Calculations on Rb2CrO3 (space group Cmce) with Meep, on r2SCAN with the gap of HSE06 yield a polarization extinction ratio (PER) of the wire grid at 365 nm of 0.7 dB and a transmittance of the wire-grid polariser at a wavelength of 365 nm of 93 %.
With Meep, on r2SCAN, we obtain for monoclinic Pd₂SnAs (space group P2₁/c) a polarization extinction ratio (PER) of the wire grid at 365 nm of 24.9 dB and a transmittance of the wire-grid polariser at a wavelength of 365 nm of 66 %.
Calculations on monoclinic Sc₂Hf₃N₄ (space group C2/m) with Meep, on r2SCAN yield a polarization extinction ratio (PER) of the wire grid at 365 nm of 12.6 dB and a transmittance of the wire-grid polariser at a wavelength of 365 nm of 58 %.
Calculations on tetragonal BaNiS₂ (space group P4/nmm) (gap: HSE06, wavelength: 365, period: 100, width: 30, height: 150) with Meep, on r2SCAN yield a polarization extinction ratio (PER) of the wire grid at 365 nm of 10.4 dB and a transmittance of the wire-grid polariser at a wavelength of 365 nm of 74 %.